Calculated properties

DFT-LDA gives a (100) slab of Sc5AsTe5 (C2/m) (film 18.1 angstroms in thickness) a work function of 4.20 eV.
DFT-LDA predicts that a (010) slab of AgCu5 (Cmmm) (film 5.5 angstroms in thickness) has a work function of 4.77 eV.